{"compound": "In2Ga2SSe3", "space_group": "P3m1", "system": "+1.5% uniaxial strain along [1-100]", "method": "HSE06@PBE", "theoretical band gap [eV]": 0.89}
{"compound": "MgAl", "space_group": "P2/m", "system": "+1% [001] uniaxial strain", "method": "GGA-PBEsol", "theoretical band gap [eV]": 0.00, "experiment": "unstrained MgAl (phase not stated): band gap = 0 eV (metallic, no gap)"}
{"compound": "Sr2ZrSnO6", "space_group": "I4/m", "method": "PBE0@PBE", "theoretical band gap [eV]": 6.78}
{"compound": "TaSn2S6", "space_group": "P-3m1", "method": "PBE+D3(BJ)", "theoretical band gap [eV]": 0.00}